compound  case  method  remark  result
OH-terminated α-cristobalite SiO2(101) with 4.9 OH nm⁻² as single silanols  reaction O-H* + [Cu(iPr-amd)]2 → O-Cu2(iPr-amd)* + HiPr-amd (first ligand exchange; iPr-amd = N,N'-diisopropylacetamidinato), 1.63 nm² cell  HSE06-D3(BJ)//r²SCAN+rVV10 with a ωB97M-V cluster correction  not checked against measurements  reaction energy after byproduct desorption, relative to the separated reactants -0.15 eV
amorphous form of Ga2O3  Ga atom (neighbours O at 1.80, 1.82, 1.85 and 1.92 Å; nearest metal Ga at 2.93 Å; 2.25 Å from the defect) at an O vacancy with one H 2.1 Å away (charge 0; as H on metal; the missing O was bonded to 3 Ga; the metals nearest to the vacant site are Ga at 1.1 Å, Ga at 1.8 Å, Ga at 3.0 Å, Ga at 3.5 Å and Ga at 3.7 Å)  LAK on r²SCAN geometries  a learned potential made the glass; this form is never the stable one in HSE06  local s spin magnetization inside the PAW sphere -0.001 electrons; p component of the local spin magnetization in the PAW sphere -0.001 electrons; d-projected spin population within the atomic PAW sphere 0.002 electrons